{"formula": "Ga2HgSe4", "sg": "I-42m", "xc": "perturbation theory for the dielectric response (r²SCAN)", "high-frequency relative permittivity used in polaron modelling": 7.82}
{"formula": "PRhSc", "sg": "P-62m", "xc": "r2SCAN", "volumetric mass density [g cm⁻³]": 6.57, "formation energy with respect to competing phases [meV atom⁻¹]": 8, "cohesive energy [eV/atom]": 5.67, "electronic DOS g(EF) [per eV per atom]": 0.64}
{"formula": "C15 Fe2Y", "sg": "Fd-3m", "xc": "r2SCAN", "volume [Å³/atom]": 17}
{"formula": "AsNiSiZr", "sg": "P4/nmm", "xc": "r2SCAN", "volumetric mass density [g cm⁻³]": 6.73, "formation energy with respect to competing phases [meV atom⁻¹]": 153, "cohesive energy [eV/atom]": 5.22, "electronic DOS g(EF) [per eV per atom]": 0.55}